{"compound": "reaction Ir(EtCp)(CO)2* → Ir(EtCp)(CO)* + CO* on Ir(111) precovered with 5.6 CO per nm²", "system": "surface cell area 1.61 nm²", "method": "optB88-vdW//rev-vdW-DF2", "remark": "the same calculation in rev-vdW-DF2 missed its lab check on clean surfaces' barriers; it binds differently on the clean surface", "energy of the transition state less that on the clean surface, both relative to the gas [eV]": 0.80}
{"compound": "MoO2I2* + H* → MoO2I* + HI* over Mo(321) at an H precoverage of 10.8 per nm²", "system": "surface cell area 1.11 nm²", "method": "RPBE//rev-vdW-DF2", "remark": "the layer rearranges into a higher form than its reference, and a lower one may exist; the path's real top is probably higher; only an estimate, as no saddle converged; the clean surface's value is doubtful", "energy of the transition state less that on the clean surface, both relative to the gas [eV]": 2.64}
{"compound": "reaction Si2H6* → 2 SiH3* on Ni/Si-terminated NiSi(111) precovered with 1.9 dmap per nm²", "system": "1.54 nm² cell, dmap: 1-dimethylamino-2-propoxide", "method": "RPBE//rev-vdW-DF2", "remark": "the layer has a lower arrangement that the search missed; the clean surface's cell may differ in width", "energy of the transition state less that on the clean surface, both relative to the gas [eV]": 0.09}
{"compound": "the reaction CH3CH(CH3)OH* → CH3CH(CH2)OH* + H* on Ru(0001) precovered with 2.9 tmm per nm²", "system": "1.02 nm² cell, tmm: trimethylenemethane", "method": "optB88-vdW//rev-vdW-DF2", "remark": "the same calculation in rev-vdW-DF2 missed its lab check on clean surfaces' barriers; it binds differently on the clean surface", "energy of the transition state less that on the clean surface, both relative to the gas [eV]": 1.28}
{"compound": "the reaction Si2Cl6* → 2 SiCl3* on Si-terminated NiSi2(111) precovered with 7.8 Cl per nm²", "system": "1.15 nm² cell", "method": "r²SCAN+rVV10//rev-vdW-DF2", "remark": "the same calculation in rev-vdW-DF2 missed its lab check on clean surfaces' barriers; only an estimate, as no saddle converged; the clean surface's value is doubtful; it binds differently on the clean surface", "energy of the transition state less that on the clean surface, both relative to the gas [eV]": 1.91}
{"compound": "reaction Co(acac)3* → Co(CH3C(O)CHC(CH2)O)(acac)2* + H* on Si-terminated CoSi2(111) precovered with 6.1 H per nm²", "system": "1.49 nm² cell, acac: acetylacetonate", "method": "RPBE//rev-vdW-DF2", "remark": "it binds differently on the clean surface", "energy of the transition state less that on the clean surface, both relative to the gas [eV]": 0.15}
{"compound": "RuCl4* + Al* → RuCl3* + AlCl* on RuAl(100) (Al termination, precovered with 14.9 Al per nm²)", "system": "surface cell area 1.07 nm²", "method": "rev-vdW-DF2", "remark": "this method missed its lab check on clean surfaces' barriers; the layer is metastable; the clean surface's value is doubtful; the barrier may be too low, as DFT didn't follow the whole path; only an estimate, as no saddle converged; further bonds break past the saddle", "energy of the transition state less that on the clean surface, both relative to the gas [eV]": 0.50}
{"compound": "*H2O → *OH + *H on CH2CHCH2*-precovered Rh(111), 3.0 CH2CHCH2* nm⁻²", "system": "surface cell area 1.01 nm²", "method": "optB88-vdW//rev-vdW-DF2", "remark": "the same calculation in rev-vdW-DF2 missed its lab check on clean surfaces' barriers; it binds differently on the clean surface", "energy of the transition state less that on the clean surface, both relative to the gas [eV]": -0.05}
{"compound": "the reaction SiH2Cl2* → SiHCl2* + H* on Si-terminated NbSi2(10-12) precovered with 13.7 Si per nm²", "system": "1.53 nm² cell", "method": "RPBE//rev-vdW-DF2", "remark": "the layer has a lower arrangement that the search missed; the surface itself rearranges; it binds differently on the clean surface", "energy of the transition state less that on the clean surface, both relative to the gas [eV]": 0.98}
{"compound": "reaction ScCp2Cl* → Sc(cyclo[CCHCHCHCH])CpCl* + H* on Al/Sc-terminated Al3Sc(111) precovered with 10.3 Sc per nm²", "system": "surface cell area 2.03 nm²", "method": "RPBE//rev-vdW-DF2", "remark": "the surface itself rearranges; it binds differently on the clean surface", "energy of the transition state less that on the clean surface, both relative to the gas [eV]": -1.73}
{"compound": "reaction AlI3* → AlI2* + I* on Al-terminated γ-TiAl(110) precovered with 4.4 N(CH3)2 per nm²", "system": "surface cell area 1.37 nm²", "method": "rev-vdW-DF2", "remark": "this method missed its lab check on clean surfaces' barriers; the saddle has no imaginary mode on a rigid slab; the layer rearranges into a higher form than its reference, and a lower one may exist; the clean surface's value is doubtful; it binds differently on the clean surface", "energy of the transition state less that on the clean surface, both relative to the gas [eV]": 2.56}
{"compound": "elementary step Ti(CH3)Cl3* → TiCl3* + CH3* on the Si-terminated C54-TiSi2(111) slab bearing 3.7 N(CH3)2 species per nm²", "system": "surface cell area 1.36 nm²", "method": "RPBE//rev-vdW-DF2", "remark": "the barrier may be far too high, as the path may not begin at the reactant's lowest pose; it binds differently on the clean surface", "energy of the transition state less that on the clean surface, both relative to the gas [eV]": 0.58}